First-principles data

Cu<sub>3</sub>RbO<sub>2</sub> [P-3m1, #164]; DFT (r2SCAN); mean Bader charge (Rb) 0.85 e; mean Bader charge (Cu) 0.46 e; mean Bader charge (O) -1.11 e
LuCsP<sub>2</sub>Se<sub>7</sub> [C2, #5]; r2SCAN+rVV10; mean Bader charge (Cs) 0.84 e; mean Bader charge (Lu) 1.90 e; mean Bader charge (P) 0.53 e; mean Bader charge (Se) -0.54 e
AuBa<sub>5</sub>P<sub>2</sub>O [Cmc2<sub>1</sub>, #36]; r2SCAN+rVV10; mean Bader charge (Ba) 1.27 e; mean Bader charge (Au) -1.29 e; mean Bader charge (P) -1.82 e; mean Bader charge (O) -1.45 e
Rh<sub>6</sub>CoCr<sub>5</sub> [Immm, #71]; DFT (r2SCAN); mean Bader charge (Cr) 0.83 e; mean Bader charge (Co) 0.22 e; mean Bader charge (Rh) -0.73 e
TaV2Te6 [C2/m]; r2SCAN+rVV10; mean Bader charge (Ta) 1.39 e; mean Bader charge (V) 1.14 e; mean Bader charge (Te) -0.61 e
UNa<sub>2</sub>Br<sub>6</sub> [P-3m1, #164]; r2SCAN+U; mean Bader charge (Na) 0.88 e; mean Bader charge (U) 2.28 e; mean Bader charge (Br) -0.67 e
Na4BeCl6 [Cc]; r2SCAN+rVV10; mean Bader charge (Na) 0.88 e; mean Bader charge (Be) 1.72 e; mean Bader charge (Cl) -0.88 e
Co<sub>4</sub>FeSc [F-43m, #216]; DFT (r2SCAN); mean Bader charge (Sc) 1.54 e; mean Bader charge (Fe) 0.20 e; mean Bader charge (Co) -0.43 e
Y8GaTe4Se3 [R-3m]; r2SCAN+rVV10; mean Bader charge (Y) 1.66 e; mean Bader charge (Ga) -2.32 e; mean Bader charge (Te) -1.47 e; mean Bader charge (Se) -1.70 e
MgSnAs<sub>2</sub>O<sub>8</sub> [C2/m, #12]; DFT (r2SCAN); mean Bader charge (Mg) 1.78 e; mean Bader charge (Sn) 2.66 e; mean Bader charge (As) 2.86 e; mean Bader charge (O) -1.27 e
Ba3ZnGa [Cmcm]; r2SCAN+rVV10; mean Bader charge (Ba) 0.89 e; mean Bader charge (Zn) -1.12 e; mean Bader charge (Ga) -1.54 e
CaAl2TeO6 [C2/c]; DFT (r2SCAN); mean Bader charge (Ca) 1.61 e; mean Bader charge (Al) 2.57 e; mean Bader charge (Te) 2.44 e; mean Bader charge (O) -1.53 e
Hf3ZnGa3 [C2/m]; DFT (r2SCAN); mean Bader charge (Hf) 1.36 e; mean Bader charge (Zn) -0.61 e; mean Bader charge (Ga) -1.16 e
Au<sub>2</sub>Ho [I4/mmm, #139]; DFT (r2SCAN); mean Bader charge (Ho) 1.72 e; mean Bader charge (Au) -0.86 e
Zn<sub>3</sub>Hf [P6<sub>3</sub>/mmc, #194]; DFT (r2SCAN); mean Bader charge (Hf) 1.41 e; mean Bader charge (Zn) -0.47 e
Zn<sub>6</sub>Ir<sub>5</sub>Ni [Cmmm, #65]; DFT (r2SCAN); mean Bader charge (Ni) 0.01 e; mean Bader charge (Ir) -0.68 e; mean Bader charge (Zn) 0.57 e
Y6IrGe2 [P-62m]; DFT (r2SCAN); mean Bader charge (Y) 1.40 e; mean Bader charge (Ir) -3.57 e; mean Bader charge (Ge) -2.40 e
Sc<sub>10</sub>C<sub>3</sub>Sb<sub>4</sub> [I4/mmm, #139]; DFT (r2SCAN); mean Bader charge (Sc) 1.51 e; mean Bader charge (C) -2.35 e; mean Bader charge (Sb) -2.00 e
Ni<sub>2</sub>Ba<sub>2</sub>FrF<sub>9</sub> [R3m, #160]; r2SCAN+U; mean Bader charge (Fr) 0.94 e; mean Bader charge (Ba) 1.74 e; mean Bader charge (Ni) 1.47 e; mean Bader charge (F) -0.82 e
Mn<sub>2</sub>Ta [P6<sub>3</sub>/mmc, #194]; DFT (r2SCAN); mean Bader charge (Ta) 0.59 e; mean Bader charge (Mn) -0.30 e
GaZn<sub>6</sub>Ru<sub>2</sub> [C2/m, #12]; DFT (r2SCAN); mean Bader charge (Ru) -0.58 e; mean Bader charge (Zn) 0.14 e; mean Bader charge (Ga) 0.33 e
YGdF<sub>6</sub> [P-6, #174]; DFT (r2SCAN); mean Bader charge (Gd) 2.36 e; mean Bader charge (Y) 2.42 e; mean Bader charge (F) -0.80 e
Nb<sub>3</sub>MnS<sub>6</sub> [P6<sub>3</sub>22, #182]; DFT (r2SCAN); mean Bader charge (Mn) 1.28 e; mean Bader charge (Nb) 1.59 e; mean Bader charge (S) -1.01 e
HfIr2Pt [P4/mmm]; DFT (r2SCAN); mean Bader charge (Hf) 1.93 e; mean Bader charge (Ir) -0.61 e; mean Bader charge (Pt) -0.71 e
ZnRhNiHf [F-43m, #216]; DFT (r2SCAN); mean Bader charge (Hf) 1.66 e; mean Bader charge (Ni) -0.58 e; mean Bader charge (Rh) -1.22 e; mean Bader charge (Zn) 0.14 e
Ag<sub>3</sub>Y<sub>2</sub>La<sub>3</sub> [Immm, #71]; DFT (r2SCAN); mean Bader charge (La) 1.16 e; mean Bader charge (Y) 0.63 e; mean Bader charge (Ag) -1.51 e
Bi<sub>2</sub>LaO<sub>4</sub>F [P4/mmm, #123]; DFT (r2SCAN); mean Bader charge (La) 2.18 e; mean Bader charge (Bi) 1.92 e; mean Bader charge (O) -1.29 e; mean Bader charge (F) -0.85 e
Ga<sub>2</sub>Cu<sub>2</sub>Sc [Immm, #71]; DFT (r2SCAN); mean Bader charge (Sc) 1.51 e; mean Bader charge (Cu) -0.28 e; mean Bader charge (Ga) -0.48 e
C<sub>12</sub>H<sub>12</sub>MnN<sub>10</sub>O<sub>2</sub> [P2<sub>1</sub>/c, #14]; r2SCAN+rVV10; mean Bader charge (Mn) 1.54 e; mean Bader charge (C) 0.34 e; mean Bader charge (O) -1.30 e; mean Bader charge (N) -0.64 e; mean Bader charge (H) 0.28 e
Ru<sub>5</sub>NiZr<sub>6</sub> [Immm, #71]; DFT (r2SCAN); mean Bader charge (Zr) 1.53 e; mean Bader charge (Ni) -1.02 e; mean Bader charge (Ru) -1.63 e
RuInO<sub>4</sub> [P2/c, #13]; DFT (r2SCAN); mean Bader charge (In) 2.03 e; mean Bader charge (Ru) 2.15 e; mean Bader charge (O) -1.05 e
Y3SeS2 [Immm]; DFT (r2SCAN); mean Bader charge (Y) 1.71 e; mean Bader charge (Se) -1.62 e; mean Bader charge (S) -1.75 e